- Ag3TeCl (R3): r²SCAN+rVV10 theoretical density 6.83 g cm⁻³, ΔE vs. competing phases 41 meV per atom, cohesive energy 2.95 eV per atom